Calculated properties

[DD-RSH-CAM] wurtzite AlN [P63mc], B on Al's site: maximum stable charge state = 1 e
[harmonic transition-state theory on optB88-vdW//rev-vdW-DF2] elementary step SiHCl3* → SiHCl2* + Cl* on the Ni/Si-terminated NiSi(111) surface precovered by 1.3 iPr-amd nm⁻², 1.54 nm² cell, iPr-amd: N,N'-diisopropylacetamidinate (remark: the same calculation in rev-vdW-DF2 missed its lab check on clean surfaces' barriers; a lower path, on which other bonds change too, may exist): log10 of the forward rate constant in s⁻¹ at 200 °C = 0.6, log10 of the forward rate constant in s⁻¹ at 300 °C = 2.7, log10 of the forward rate constant in s⁻¹ at 400 °C = 4.2, log10 of the site-normalized backward rate constant in s⁻¹ at unit coverages, 300 °C = -8.0, common logarithm of the reaction probability per surface collision from the gas phase at 300 °C, layer blocking not included = -8.0